First-principles data

## Bi3CuGe6O18 (space group P1)
r2SCAN results
site magnetic moment (max.): 0.93 Bohr magnetons
saturation magnetic polarisation Js: 0.06 T